{"compound": "MgBe3Te4", "space_group": "I-42m", "method": "an optimally tuned hybrid with spin-orbit coupling", "calculated band gap [eV]": 2.95}
{"compound": "CeNb3O9", "space_group": "Pna21", "method": "DFT-r2SCAN", "atomic volume [Å^3/atom]": 12.1}
{"compound": "LaSc3O5", "space_group": "Cmcm", "method": "DFT-r2SCAN", "D_calc [g/cm³]": 5.26, "E_coh [eV atom⁻¹]": 6.82, "D(E_F) [per eV per atom]": 0.431}
{"compound": "CdCl2-type nickel dioxide", "method": "r2SCAN+U+rVV10", "D_calc [g/cm³]": 5.17, "formation energy with respect to competing phases [meV/atom]": 156}
{"compound": "RbCuHfS3", "space_group": "Cmcm", "method": "DFT-r2SCAN", "bulk modulus K [GPa]": 45}
{"compound": "RbRa27In24OSe19", "space_group": "Cm", "method": "DFT-r2SCAN", "atomic volume [Å^3/atom]": 37.0}
{"compound": "ScHfN2", "space_group": "P4/mmm", "system": "(110) face, sites: 2", "method": "RPA, on RPBE's structures", "RPA adsorption energy of CO [eV]": -0.45}
{"compound": "ordered MgTe0.5S0.5", "space_group": "Pna21", "method": "DFT-HSE06", "calculated band gap [eV]": 3.66}